Calculated properties

orthorhombic Zr2MnIn (space group Pmma, #51) was studied in r²SCAN (remark: With all its spins parallel, the crystal lies 13 meV per spin above this order in r2SCAN, which is far less than in the model. So its spins don't follow the model, and none of these values can be relied on), where its TCW equals 795 K. Within r²SCAN, cubic AgBC4N4 (space group P-43m, #215) is found to have a r2SCAN gap without SOC of 4.62 eV. CaTaBO5 (space group C2/c) was studied in r²SCAN, where its volume per atom equals 11 Å3/atom. Within r²SCAN, orthorhombic YAu (space group Pnma, #62) is found to have an electric field gradient Vzz at Y of 4.45 ×10²¹ V/m² and a ηQ(Y) of 0.47. Within r²SCAN, huntite-type TmAl3(BO3)4 is found to have an elastic shear modulus of 94.7 GPa, a Young's modulus of 247 GPa, a negative ratio of transverse to axial strain of 0.30, a density ρ of 4.53 g cm⁻³, an inverse volume compressibility of 200 GPa and a universal anisotropy index A^U of 0.82. Within r2SCAN+rVV10, monoclinic CsGeBrF2 (space group P2_1/m, #11) is found to have an effective mass of holes in the a direction of 0.53 m0, a mh* (∥ b) of 12 m0 and an effective hole mass along the ab-plane normal of 29 m0. tetragonal Nb4N5 (space group I4/m, #87) was studied in r²SCAN, where its elastic shear modulus equals 171 GPa, its Young's modulus equals 428 GPa, its negative ratio of transverse to axial strain equals 0.25, its density ρ equals 7.24 g cm⁻³, its inverse volume compressibility equals 288 GPa and its universal anisotropy index A^U equals 0.44. rhombohedral NiOsF6 (space group R-3, #148) was studied in r2SCAN+U shifted to the HSE06 gap, where its calculated E_onset − Eg equals 0.08 eV, its E_onset (direct absorption, α = 10/μm) equals 4.14 eV, its optical absorption coefficient for vertical transitions at a wavelength of 589 nm equals 0.00 per μm and its ideal solar cell efficiency η (thickness L = 0.5 μm, direct absorption) equals 6.5 %. tetragonal MgRhSn (space group P4/nmm, #129) was studied in r²SCAN, where its hyperbolic bandwidth equals 0.00 eV and its interband ε2 averaged over 800–2500 nm equals 21. Within r²SCAN, monoclinic CuAl2(P2O7)2 (space group P2_1/c, #14) is found to have a net magnetic moment μ of 0.0 μB per atom. 193Ir Mössbauer spectroscopy of orthorhombic Mg2NiIrAs2 (space group Ibam, #72) was studied in r²SCAN, where its Ir isomer shift relative to Ir metal equals -1.12 mm/s. CsBrO4 (space group I41/amd) was studied in r²SCAN, where its E above hull equals 256 meV per atom, its cohesive energy of the solid equals 2.67 eV atom⁻¹ and its density ρ equals 3.78 g cm⁻³. Within r2SCAN+rVV10, tetragonal Cs4AlSbCl12 (space group P4/mmm, #123) is found to have an effective mass of electrons in the (001) plane of 1.2 m0 and an electron effective mass along c of 2.8 m0. Within r2SCAN+U, orthorhombic CoReO4 (space group Cmmm, #65) is found to have a magnitude of ms(Co) with SOC of 2.54 Bohr magnetons and a magnitude of ms(Re) with SOC of 0.44 Bohr magnetons. Within r²SCAN, Ca2ScGaSe5 (space group Cmc21) is found to have a 3d-projected electron count per Sc site in the occupied bands of 1.6, a 4s-projected electron count per Ga site in the occupied bands of 1.0, a normalized first moment of the occupied Ga 4s projected density of states about the VBM of -7.37 eV, a 4p-projected electron count per Ga site in the occupied bands of 1.8, a 4p-projected electron count per Se site in the occupied bands of 4.9 and a normalized first moment of the occupied Se 4p projected density of states about the VBM of -2.06 eV. cubic MgZrNiCu (space group F-43m, #216) was studied in r²SCAN, where its average QTAIM charge of Mg equals 1.56 e, its average QTAIM charge of Zr equals 1.39 e, its average QTAIM charge of Ni equals -1.60 e and its average QTAIM charge of Cu equals -1.35 e.